{"formula": "Co3Pd", "sg": "I4/mmm", "case": "(100) surface, 3.6 Å film", "xc": "MACE-MPA-0 (machine-learned potential)", "surface energy [J/m²]": 1.92}
{"formula": "trigonal Co3GeMn2", "sg": "P-3m1", "case": "substitutional Sb impurity at the Ge site (SbGe), substituted fraction x = 1/6", "xc": "HSE06 hybrid DFT", "density of states within about 0.4 eV of the Fermi level [states/eV per atom]": 0.359, "spin polarisation near the Fermi level [%]": -26.14, "net spin moment of the cell [μB]": 63.99, "largest spin moment on one atom [μB]": 3.600}
{"formula": "cubic Ba6MgO2Pb", "sg": "Fm-3m", "xc": "r2SCAN+D3(BJ)", "remark": "doubtful", "energy of mixing from Ba3MgO and Ba3PbO in the Pm-3m structure [meV/atom]": 27.51}
{"formula": "monoclinic Cr5KSe8", "sg": "C2/m", "case": "neutral interstitial Se (Se_i), simulation box of 28 atoms", "xc": "r2SCAN meta-GGA", "net spin moment of the cell [μB]": 30, "largest spin moment on one atom [μB]": 3.125}
{"formula": "wolframite-type NbO4Sc", "case": "substitutional K impurity at the Sc site (KSc), substituted fraction x = 1/8", "xc": "r2SCAN+rVV10", "substitution energy [eV]": 10.26}
{"formula": "orthorhombic BiCu3Se4", "sg": "Pmn21", "case": "substitutional Cd impurity at the Cu site (CdCu) (site 1 of 2), substituted fraction x = 1/12", "xc": "SOGGA", "remark": "doubtful: it includes the strain energy of another functional's geometry", "substitution energy [eV]": -0.51}
{"formula": "trigonal In6MgNiSr2", "sg": "P-3m1", "xc": "BEEF-vdW", "remark": "doubtful: it includes the strain energy of another functional's geometry", "formation energy [eV per atom]": -0.24}
{"formula": "Ag3CuIn4Te8", "sg": "P-4", "case": "Tl substituting for In (site 2 of 3), 1 in 8", "xc": "PBE0-1/3", "theoretical widest gap near the Fermi level [eV]": 1.796, "theoretical gap between filled and empty levels [eV]": 1.796}
{"formula": "tetragonal BrClCs2F2", "sg": "I4mm", "case": "neutral Br vacancy defect (VBr), 30-atom cell, μ_i = μ_i(pure element)", "xc": "AM05", "remark": "doubtful: it includes the strain energy of another functional's geometry", "formation energy [eV]": 1.30}
{"formula": "triclinic FO4RbS", "sg": "P-1", "case": "substitutional P impurity at the O site (PO) (site 4 of 4), substituted fraction x = 1/16", "xc": "r2SCAN meta-GGA", "theoretical widest gap near the Fermi level [eV]": 2.094, "theoretical gap between filled and empty levels [eV]": 2.094}
{"formula": "rhombohedral InSSc2(11-20) surface", "sg": "R3m", "case": "8.8 Å thick film", "xc": "r2SCAN+SOC", "work function [eV]": 2.91}
{"formula": "tetragonal CrTa4(100) surface", "sg": "I4/m", "case": "10.8 Å thick film", "xc": "HSE06 hybrid DFT", "remark": "doubtful: it includes the strain energy of another functional's geometry", "surface energy [J/m²]": 3.23}